First-principles data

ZnPbSn₂S₂Se₂ [#10] by r2SCAN-L (remark: doubtful: the cell and its end members may not have kept one structure) => mixing enthalpy with respect to P2/m PbSnSSe and P2/m ZnSnSSe 50.64 meV per atom